Computed values

Formula; Case; Theory; Remark; Result
a free-standing (001) film of 6 cation layers cut from polar orthorhombic (Pca21) ZrO2; polar axis c, with 2 H2O taken up on each face per 27 Å² cell, faces named by its polarization as cut; HSE06 on r²SCAN+rVV10 geometries; not checked against measurements; energy of the uncleaved crystal above the bulk monoclinic phase (space group P21/c) 62.7 meV per cation
a free-standing (011) film of 8 cation layers cut from polar orthorhombic (Pca21) Hf0.5Zr0.5O2; polar axis c, Hf and Zr in alternate planes, with 3 HCl taken up on each face per 37 Å² cell; one-shot HSE06 on r²SCAN+rVV10 orbitals and geometries; not checked against measurements; energy of the uncleaved crystal above the bulk monoclinic phase (space group P21/c) 66.1 meV per cation
unsupported 8-cation-layer (011) slab cleaved from ferroelectric o-HfO2 (Pca21); 1 by 2 cell, polar axis c, positive face gains 1 F⁻ and negative face has as many O swapped out for F per 74 Å² cell; LDA on r²SCAN+rVV10 geometries; not checked against measurements; "energy of the uncleaved crystal above the bulk monoclinic phase (space group P21/c) 48.6 meV per cation; E_vac at the face with positive polarisation charge referenced to E_vac at the face with negative polarisation charge -0.37 eV"